First-principles data

Task: estimate the LAK with a full core hole on r2SCAN geometries result for an O atom (neighbours Ga at 1.85 Å (which has 4 O), Ga at 1.86 Å (4 O), Ga at 2.04 Å (5 O)) in amorphous gallium-zinc oxide (5:1 Ga:Zn) (quenched, defect-free, sample ID 7, 1 eV broadening applied, energy calibrant: measured ZnO peak) (remark: such values missed their lab check; a learned potential made the glass).
Answer: onset of the O K-edge absorption (where the cross-section reaches 0.25 Mb) 532.67 eV, centroid of the O K-edge absorption (over 528 to 548 eV) 538.76 eV, peak energy of the O K-edge absorption (1st of 3 peaks) 534.4 eV, peak energy of the O K-edge absorption (2nd of 3 peaks) 538.0 eV and peak energy of the O K-edge absorption (3rd of 3 peaks) 544.9 eV

Q: What does r2SCAN with a full core hole give for an O atom (neighbours Zn at 1.99 Å (which has 4 O), In at 2.12 Å (5 O), In at 2.21 Å (5 O), In at 2.25 Å (6 O)) in amorphous indium gallium zinc oxide with an atomic ratio of In:Ga:Zn = 2:2:1 (quenched, defect-free, sample ID 5, 1 eV broadening applied, energy calibrant: measured ZnO peak) (remark: such values missed their lab check; a learned potential made the glass)?
A: The onset of the O K-edge absorption (where the cross-section reaches 0.25 Mb) is 531.94 eV, the centroid of the O K-edge absorption (over 528 to 548 eV) is 538.06 eV, the peak energy of the O K-edge absorption (1st of 3 peaks) is 533.7 eV, the peak energy of the O K-edge absorption (2nd of 3 peaks) is 536.8 eV and the peak energy of the O K-edge absorption (3rd of 3 peaks) is 540.1 eV.

Task: estimate the r2SCAN with half a core hole result for an O atom (of a hydroxyl; neighbours Zn at 2.18 Å (which has 5 O), In at 2.24 Å (5 O), In at 2.25 Å (5 O); H at 0.986 Å; 0.99 Å from the defect) at interstitial H (charge +1; as a hydroxyl; nearest metals Zn at 2.3 Å, Zn at 2.3 Å, Zn at 2.6 Å, In at 2.6 Å and In at 2.8 Å) in amorphous indium-zinc oxide (1:1 In:Zn) (spectral broadening 1 eV, measured ZnO peak used as the energy calibration standard) (remark: such values missed their lab check; a learned potential made the glass).
Answer: onset of the O K-edge absorption (where the cross-section reaches 0.25 Mb) 532.72 eV, centroid of the O K-edge absorption (over 528 to 548 eV) 539.94 eV, peak energy of the O K-edge absorption (1st of 2 peaks) 534.6 eV and peak energy of the O K-edge absorption (2nd of 2 peaks) 540.2 eV

Q: What does r2SCAN with a full core hole give for an O atom (neighbours Ga at 1.80 Å (which has 4 O), Zn at 1.89 Å (4 O), Zn at 1.98 Å (4 O)) in amorphous Ga-Zn oxide (Ga:Zn = 1:5) (defect-free, quenched sample 3, 1 eV broadening, energy scale calibrated to ZnO's measured peak) (remark: such values missed their lab check; a learned potential made the glass)?
A: The onset of the O K-edge absorption (where the cross-section reaches 0.25 Mb) is 532.09 eV, the centroid of the O K-edge absorption (over 528 to 548 eV) is 538.57 eV, the peak energy of the O K-edge absorption (1st of 2 peaks) is 536.5 eV and the peak energy of the O K-edge absorption (2nd of 2 peaks) is 544.9 eV.

Task: estimate the r2SCAN with a full core hole result for an O atom (neighbours In at 2.08 Å (which has 5 O), In at 2.09 Å (6 O), In at 2.12 Å (5 O)) in a-InGaZnO4 (low density, 4.75 g/cc) (quenched, defect-free, sample ID 6, 1 eV broadening applied, energy calibrant: measured ZnO peak) (remark: such values missed their lab check; a learned potential made the glass).
Answer: onset of the O K-edge absorption (where the cross-section reaches 0.25 Mb) 531.06 eV, centroid of the O K-edge absorption (over 528 to 548 eV) 538.04 eV, peak energy of the O K-edge absorption (1st of 2 peaks) 532.5 eV and peak energy of the O K-edge absorption (2nd of 2 peaks) 537.8 eV

Task: estimate the LAK with a full core hole on r2SCAN geometries result for an O atom (neighbours Ga at 1.84 Å (which has 4 O), Ga at 1.86 Å (4 O), Zn at 1.98 Å (4 O)) in amorphous gallium-zinc oxide (1:1 Ga:Zn) (quenched, defect-free, sample ID 7, 1 eV broadening applied, energy calibrant: measured ZnO peak) (remark: such values missed their lab check; a learned potential made the glass).
Answer: onset of the O K-edge absorption (where the cross-section reaches 0.25 Mb) 532.81 eV, centroid of the O K-edge absorption (over 528 to 548 eV) 538.66 eV, peak energy of the O K-edge absorption (1st of 2 peaks) 534.5 eV and peak energy of the O K-edge absorption (2nd of 2 peaks) 536.7 eV

Q: What does LAK with a full core hole on r2SCAN geometries give for an O atom (neighbours Zn at 1.89 Å (which has 3 O), Zn at 1.98 Å (4 O), Zn at 2.13 Å (4 O), Zn at 2.15 Å (4 O); 1.61 Å from the defect) at an O vacancy (charge +2; the missing O was bonded to 4 Zn; nearest metals Zn at 1.9 Å, Zn at 1.9 Å, Zn at 2.1 Å, Zn at 2.3 Å and Zn at 3.4 Å) in amorphous indium-zinc oxide (1:5 In:Zn) (spectral broadening 1 eV, measured ZnO peak used as the energy calibration standard) (remark: such values missed their lab check; a learned potential made the glass; includes a lasting rearrangement of the glass)?
A: The onset of the O K-edge absorption (where the cross-section reaches 0.25 Mb) is 531.52 eV, the centroid of the O K-edge absorption (over 528 to 548 eV) is 538.29 eV, the peak energy of the O K-edge absorption (1st of 2 peaks) is 533.6 eV and the peak energy of the O K-edge absorption (2nd of 2 peaks) is 540.8 eV.

Q: What does r2SCAN with half a core hole give for an O atom (neighbours Zn at 2.00 Å (which has 4 O), In at 2.13 Å (5 O), In at 2.19 Å (6 O), In at 2.20 Å (5 O)) in amorphous indium-zinc oxide (1:2 In:Zn) (quenched, defect-free, sample ID 4, 1 eV broadening applied, energy calibrant: measured ZnO peak) (remark: such values missed their lab check; a learned potential made the glass)?
A: The onset of the O K-edge absorption (where the cross-section reaches 0.25 Mb) is 531.49 eV, the centroid of the O K-edge absorption (over 528 to 548 eV) is 538.64 eV, the peak energy of the O K-edge absorption (1st of 3 peaks) is 533.4 eV, the peak energy of the O K-edge absorption (2nd of 3 peaks) is 536.8 eV and the peak energy of the O K-edge absorption (3rd of 3 peaks) is 539.5 eV.

Q: What does LAK with a full core hole on r2SCAN geometries give for an O atom (neighbours In at 2.16 Å (which has 6 O), In at 2.17 Å (6 O), In at 2.29 Å (6 O), In at 2.32 Å (6 O), In at 2.53 Å (6 O)) in amorphous form of In2O3 (quenched, defect-free, sample ID 5, 1 eV broadening applied, energy calibrant: measured ZnO peak) (remark: such values missed their lab check; a learned potential made the glass)?
A: The onset of the O K-edge absorption (where the cross-section reaches 0.25 Mb) is 531.64 eV, the centroid of the O K-edge absorption (over 528 to 548 eV) is 538.28 eV, the peak energy of the O K-edge absorption (1st of 2 peaks) is 533.7 eV and the peak energy of the O K-edge absorption (2nd of 2 peaks) is 539.0 eV.

Task: estimate the r2SCAN with a full core hole result for an O atom (neighbours In at 2.05 Å (which has 5 O), In at 2.11 Å (6 O), In at 2.12 Å (6 O)) in amorphous In-Zn oxide (In:Zn = 5:1) (defect-free, quenched sample 1, 1 eV broadening, energy scale calibrated to ZnO's measured peak) (remark: such values missed their lab check; a learned potential made the glass).
Answer: onset of the O K-edge absorption (where the cross-section reaches 0.25 Mb) 531.31 eV, centroid of the O K-edge absorption (over 528 to 548 eV) 538.16 eV, peak energy of the O K-edge absorption (1st of 2 peaks) 533.2 eV and peak energy of the O K-edge absorption (2nd of 2 peaks) 538.5 eV

Q: What does LAK with a full core hole on r2SCAN geometries give for an O atom (neighbours Ga at 1.82 Å (which has 4 O), Ga at 1.84 Å (5 O), Ga at 2.08 Å (5 O)) in amorphous indium gallium zinc oxide with an atomic ratio of In:Ga:Zn = 1:2:1 (quenched, defect-free, sample ID 6, 1 eV broadening applied, energy calibrant: measured ZnO peak) (remark: such values missed their lab check; a learned potential made the glass)?
A: The onset of the O K-edge absorption (where the cross-section reaches 0.25 Mb) is 532.61 eV, the centroid of the O K-edge absorption (over 528 to 548 eV) is 538.91 eV, the peak energy of the O K-edge absorption (1st of 2 peaks) is 536.9 eV and the peak energy of the O K-edge absorption (2nd of 2 peaks) is 545.6 eV.

Task: estimate the r2SCAN with half a core hole result for an O atom (neighbours Ga at 1.84 Å (which has 4 O), Ga at 1.90 Å (4 O), In at 2.14 Å (5 O); 2.1 Å from the defect) at an O vacancy (charge +2; the missing O was bonded to 1 In, 2 Ga and 1 Zn; nearest metals In at 1.9 Å, Ga at 2.2 Å, Zn at 2.2 Å, Ga at 2.3 Å and Zn at 2.9 Å) in amorphous indium gallium zinc oxide with an atomic ratio of In:Ga:Zn = 2:1:1 (spectral broadening 1 eV, measured ZnO peak used as the energy calibration standard) (remark: such values missed their lab check; a learned potential made the glass).
Answer: onset of the O K-edge absorption (where the cross-section reaches 0.25 Mb) 531.53 eV, centroid of the O K-edge absorption (over 528 to 548 eV) 539.06 eV, peak energy of the O K-edge absorption (1st of 3 peaks) 532.4 eV, peak energy of the O K-edge absorption (2nd of 3 peaks) 535.0 eV and peak energy of the O K-edge absorption (3rd of 3 peaks) 539.3 eV

Q: What does LAK with a full core hole on r2SCAN geometries give for an O atom (neighbours Ga at 1.81 Å (which has 4 O), In at 2.13 Å (5 O), In at 2.15 Å (7 O); 2.25 Å from the defect) at an O vacancy (charge +2; the missing O was bonded to 2 In and 2 Ga; nearest metals Ga at 2.2 Å, In at 2.6 Å, In at 2.7 Å, Ga at 2.7 Å and Ga at 3.4 Å) in amorphous indium-gallium oxide (2:1 In:Ga) (spectral broadening 1 eV, measured ZnO peak used as the energy calibration standard) (remark: such values missed their lab check; a learned potential made the glass)?
A: The onset of the O K-edge absorption (where the cross-section reaches 0.25 Mb) is 531.81 eV, the centroid of the O K-edge absorption (over 528 to 548 eV) is 538.40 eV, the peak energy of the O K-edge absorption (1st of 3 peaks) is 533.5 eV, the peak energy of the O K-edge absorption (2nd of 3 peaks) is 537.0 eV and the peak energy of the O K-edge absorption (3rd of 3 peaks) is 541.5 eV.

Q: What does r2SCAN with half a core hole give for an O atom (neighbours Ga at 1.84 Å (which has 4 O), Ga at 1.84 Å (4 O), Ga at 2.08 Å (5 O)) in amorphous indium-gallium oxide (1:5 In:Ga) (quenched, defect-free, sample ID 8, 1 eV broadening applied, energy calibrant: measured ZnO peak) (remark: such values missed their lab check; a learned potential made the glass)?
A: The onset of the O K-edge absorption (where the cross-section reaches 0.25 Mb) is 532.82 eV, the centroid of the O K-edge absorption (over 528 to 548 eV) is 539.22 eV, the peak energy of the O K-edge absorption (1st of 3 peaks) is 535.3 eV, the peak energy of the O K-edge absorption (2nd of 3 peaks) is 537.9 eV and the peak energy of the O K-edge absorption (3rd of 3 peaks) is 544.9 eV.

Q: What does LAK with a full core hole on r2SCAN geometries give for an O atom (neighbours Ga at 1.90 Å (which has 4 O), Zn at 1.97 Å (4 O), Zn at 2.02 Å (4 O), Zn at 2.09 Å (4 O); 1.88 Å from the defect) at an O vacancy (charge +2; the missing O was bonded to 1 Ga and 2 Zn; nearest metals Zn at 1.8 Å, Ga at 2.4 Å, Zn at 2.5 Å, Zn at 2.7 Å and Ga at 2.8 Å) in amorphous indium gallium zinc oxide with an atomic ratio of In:Ga:Zn = 1:3:6 (spectral broadening 1 eV, measured ZnO peak used as the energy calibration standard) (remark: such values missed their lab check; a learned potential made the glass; includes a lasting rearrangement of the glass)?
A: The onset of the O K-edge absorption (where the cross-section reaches 0.25 Mb) is 532.48 eV, the centroid of the O K-edge absorption (over 528 to 548 eV) is 538.39 eV, the peak energy of the O K-edge absorption (1st of 3 peaks) is 533.7 eV, the peak energy of the O K-edge absorption (2nd of 3 peaks) is 539.6 eV and the peak energy of the O K-edge absorption (3rd of 3 peaks) is 545.7 eV.

Task: estimate the LAK with a full core hole on r2SCAN geometries result for the mean spectrum of 8 random O atoms in amorphous indium-gallium oxide (3:1 In:Ga) (quenched, defect-free, sample ID 6, 1 eV broadening applied, energy calibrant: measured ZnO peak) (remark: such values missed their lab check; a learned potential made the glass).
Answer: onset of the O K-edge absorption (where the cross-section reaches 0.25 Mb) 531.68 eV, centroid of the O K-edge absorption (over 528 to 548 eV) 538.47 eV, peak energy of the O K-edge absorption (1st of 2 peaks) 533.9 eV and peak energy of the O K-edge absorption (2nd of 2 peaks) 537.4 eV

Q: What does LAK with a full core hole on r2SCAN geometries give for an O atom (neighbours Zn at 1.91 Å (which has 4 O), Zn at 1.94 Å (4 O), In at 2.13 Å (6 O)) in amorphous indium-zinc oxide (2:1 In:Zn) (no defects, quench no. 3, restructured to lower energy, spectral broadening 1 eV, energy calibration based on the experimental peak position of ZnO) (remark: such values missed their lab check; a learned potential made the glass)?
A: The onset of the O K-edge absorption (where the cross-section reaches 0.25 Mb) is 531.83 eV, the centroid of the O K-edge absorption (over 528 to 548 eV) is 538.26 eV, the peak energy of the O K-edge absorption (1st of 2 peaks) is 536.5 eV and the peak energy of the O K-edge absorption (2nd of 2 peaks) is 539.2 eV.

Task: estimate the r2SCAN with half a core hole result for an O atom (neighbours Ga at 1.85 Å (which has 4 O), Ga at 1.86 Å (4 O), In at 2.13 Å (5 O); 3.92 Å from the defect) at an O vacancy (charge 0; the missing O was bonded to 1 In and 3 Ga; nearest metals In at 1.8 Å, Ga at 2.0 Å, Ga at 2.3 Å, Ga at 2.3 Å and Zn at 3.5 Å) in amorphous indium gallium zinc oxide with an atomic ratio of In:Ga:Zn = 2:3:1 (spectral broadening 1 eV, measured ZnO peak used as the energy calibration standard) (remark: such values missed their lab check; a learned potential made the glass).
Answer: onset of the O K-edge absorption (where the cross-section reaches 0.25 Mb) 532.70 eV, centroid of the O K-edge absorption (over 528 to 548 eV) 538.93 eV, peak energy of the O K-edge absorption (1st of 2 peaks) 536.8 eV and peak energy of the O K-edge absorption (2nd of 2 peaks) 538.3 eV

Task: estimate the LAK with a full core hole on r2SCAN geometries result for an O atom (neighbours Zn at 1.98 Å (which has 4 O), Zn at 1.98 Å (4 O), In at 2.07 Å (5 O), Zn at 2.14 Å (5 O)) in amorphous In-Zn oxide (In:Zn = 1:3) (defect-free, quenched sample 4, 1 eV broadening, energy scale calibrated to ZnO's measured peak) (remark: such values missed their lab check; a learned potential made the glass).
Answer: onset of the O K-edge absorption (where the cross-section reaches 0.25 Mb) 531.81 eV, centroid of the O K-edge absorption (over 528 to 548 eV) 538.55 eV, peak energy of the O K-edge absorption (1st of 2 peaks) 535.1 eV and peak energy of the O K-edge absorption (2nd of 2 peaks) 537.3 eV

Task: estimate the LAK with a full core hole on r2SCAN geometries result for an O atom (neighbours Zn at 2.01 Å (which has 5 O), In at 2.11 Å (5 O), In at 2.12 Å (5 O), Ga at 2.15 Å (5 O); 2.77 Å from the defect) at an O vacancy (charge +2; the missing O was bonded to 2 In and 1 Ga; nearest metals In at 2.3 Å, In at 2.3 Å, Ga at 2.4 Å, Zn at 2.6 Å and Zn at 3.4 Å) in amorphous indium gallium zinc oxide with an atomic ratio of In:Ga:Zn = 4:2:3 (spectral broadening 1 eV, measured ZnO peak used as the energy calibration standard) (remark: such values missed their lab check; a learned potential made the glass).
Answer: onset of the O K-edge absorption (where the cross-section reaches 0.25 Mb) 531.59 eV, centroid of the O K-edge absorption (over 528 to 548 eV) 538.58 eV, peak energy of the O K-edge absorption (1st of 4 peaks) 533.3 eV, peak energy of the O K-edge absorption (2nd of 4 peaks) 536.3 eV, peak energy of the O K-edge absorption (3rd of 4 peaks) 539.0 eV and peak energy of the O K-edge absorption (4th of 4 peaks) 543.4 eV

Task: estimate the r2SCAN with a full core hole result for an O atom (neighbours Ga at 1.89 Å (which has 4 O), Ga at 1.91 Å (5 O), Ga at 1.98 Å (5 O), Zn at 2.12 Å (4 O); 3.74 Å from the defect) at an O vacancy (charge +2; the missing O was bonded to 2 Ga and 1 Zn; nearest metals Zn at 2.2 Å, Ga at 2.9 Å, Ga at 3.4 Å, Ga at 3.4 Å and Zn at 3.4 Å) in amorphous gallium-zinc oxide (2:1 Ga:Zn) (spectral broadening 1 eV, measured ZnO peak used as the energy calibration standard) (remark: such values missed their lab check; a learned potential made the glass; includes a lasting rearrangement of the glass).
Answer: onset of the O K-edge absorption (where the cross-section reaches 0.25 Mb) 532.99 eV, centroid of the O K-edge absorption (over 528 to 548 eV) 539.14 eV, peak energy of the O K-edge absorption (1st of 3 peaks) 535.1 eV, peak energy of the O K-edge absorption (2nd of 3 peaks) 537.3 eV and peak energy of the O K-edge absorption (3rd of 3 peaks) 541.8 eV

Task: estimate the r2SCAN with a full core hole result for the O atom (of those within 4 Å) whose 1s level changes most at an O vacancy (charge +2) in amorphous In-Ga-Zn oxide (In:Ga:Zn = 1:1:4) (remark: such values missed their lab check; a learned potential made the glass; some sites include a lasting rearrangement of the glass).
Answer: onset of the O K-edge absorption (where the cross-section reaches 0.25 Mb, with 1 eV broadening, calibrated to ZnO's measured peak, mean over 24 sites) 531.93 eV, onset of the O K-edge absorption (where the cross-section reaches 0.25 Mb, with 1 eV broadening, calibrated to ZnO's measured peak, lowest of 24 sites) 531.12 eV, onset of the O K-edge absorption (where the cross-section reaches 0.25 Mb, with 1 eV broadening, calibrated to ZnO's measured peak, highest of 24 sites) 533.11 eV, scatter (1σ) of the onset of the O K-edge absorption (over 24 sites) 0.51 eV, onset of the O K-edge absorption (where the cross-section reaches 0.25 Mb, with 1 eV broadening, calibrated to ZnO's measured peak, mean over the 4 sites where it's bonded to 1 Ga and 3 Zn) 532.26 eV and onset of the O K-edge absorption (where the cross-section reaches 0.25 Mb, with 1 eV broadening, calibrated to ZnO's measured peak, mean over the 5 sites where it's bonded to 1 In, 1 Ga and 1 Zn) 531.68 eV

Q: What does r2SCAN with a full core hole give for an O atom (neighbours Ga at 1.86 Å (which has 4 O), In at 2.09 Å (5 O), Ga at 2.12 Å (5 O), In at 2.26 Å (6 O)) in amorphous indium-gallium oxide (1:2 In:Ga) (quenched, defect-free, sample ID 4, 1 eV broadening applied, energy calibrant: measured ZnO peak) (remark: such values missed their lab check; a learned potential made the glass)?
A: The onset of the O K-edge absorption (where the cross-section reaches 0.25 Mb) is 532.21 eV, the centroid of the O K-edge absorption (over 528 to 548 eV) is 538.82 eV, the peak energy of the O K-edge absorption (1st of 4 peaks) is 533.6 eV, the peak energy of the O K-edge absorption (2nd of 4 peaks) is 536.8 eV, the peak energy of the O K-edge absorption (3rd of 4 peaks) is 539.7 eV and the peak energy of the O K-edge absorption (4th of 4 peaks) is 546.4 eV.

Q: What does LAK with a full core hole on r2SCAN geometries give for an O atom (neighbours Ga at 1.84 Å (which has 4 O), Ga at 1.88 Å (5 O), Ga at 1.89 Å (4 O)) in amorphous form of Ga2O3 (quenched, defect-free, sample ID 5, 1 eV broadening applied, energy calibrant: measured ZnO peak) (remark: such values missed their lab check; a learned potential made the glass)?
A: The onset of the O K-edge absorption (where the cross-section reaches 0.25 Mb) is 533.41 eV, the centroid of the O K-edge absorption (over 528 to 548 eV) is 538.66 eV, the peak energy of the O K-edge absorption (1st of 3 peaks) is 535.1 eV, the peak energy of the O K-edge absorption (2nd of 3 peaks) is 537.9 eV and the peak energy of the O K-edge absorption (3rd of 3 peaks) is 544.8 eV.